Ba40RuBi16O15 (space group I4mm) was studied in r2SCAN+rVV10, where its atomic volume equals 34.0 Å³/atom.

orthorhombic ZrMg₂Te₄ (space group Cmmm) was studied in r2SCAN+rVV10, where its atomic volume equals 29.1 Å³/atom.

Within r2SCAN+rVV10, monoclinic ordered AgGaTe₀.₅Se₁.₅ (space group C2) is found to have an atomic volume of 25.8 Å³/atom.

monoclinic MoTeSe (space group C2/m) was studied in r2SCAN+rVV10, where its atomic volume equals 23.7 Å³/atom.

Within GGA-PBEsol, TlLa2O2 (space group I4/mmm) is found to have an atomic volume of 22.9 Å³/atom.

Within r²SCAN, rhombohedral Al₃C₃N₇ (space group R3) is found to have an atomic volume of 13.8 Å³/atom.

Cu3Ta6WO19 (space group P63/m) was studied in r²SCAN, where its atomic volume equals 11.7 Å³/atom.

Within r2SCAN+rVV10, NbSnB (space group Cmcm) is found to have an atomic volume of 15.9 Å³/atom.

Within HSE, LiInSn2N4 (space group I-42m) is found to have an atomic volume of 14.2 Å³/atom.

cubic CoFeSi₂ (space group Fm3̄m) was studied in r²SCAN, where its atomic volume equals 10.3 Å³/atom.

Within r²SCAN, tetragonal V₃O₇ (space group P4/nmm) is found to have an atomic volume of 11.5 Å³/atom.

orthorhombic Pb₂InCu (space group Cmcm) was studied in r²SCAN, where its atomic volume equals 25.1 Å³/atom.